At the LAK on r²SCAN geometries level, an O atom (bonded to 1 Ga and 3 Zn at 1.97 to 2.03 Å) in amorphous 3:1:2 indium-gallium-zinc oxide (pristine, quenched model 3) (remark: such values missed their lab check; a learned potential made the glass) shows an electric quadrupole coupling constant C_Q of the O-17 nucleus of -2.44 MHz.